| formula | space group | case | method | remark | smallest-magnitude principal value of the ¹³C hyperfine tensor [MHz] | intermediate-magnitude principal value of the ¹³C hyperfine tensor [MHz] | ¹³C hyperfine principal value A_zz (largest in magnitude) [MHz] | core-polarization contribution to the ¹³C isotropic hyperfine coupling constant [MHz] |
|---|---|---|---|---|---|---|---|---|
| 4H-silicon carbide | No. 186 | V_C–Al_Si complex, 4H polytype, charge 0, spin 1/2, on the hexagonal site of C and the quasi-cubic site of Si, about Cs symmetry, nucleus: C with 4 Si at 1.87 to 1.89 Å, 4.88 Å from the atom with the most spin, mean of 2 alike | HSE06 | - | 16.8 | 17.1 | 24.8 | -2.19 |
| C | Fd-3m | O on C's site next to a vacancy of C, charge -1, spin 3/2, about Cs symmetry, nucleus: C with 4 C at 1.54 to 1.55 Å, 6.1 Å from the atom with the most spin, mean of 2 alike | HSE06 | the ground state is unsure | 9.01 | 9.06 | 13.1 | -1.20 |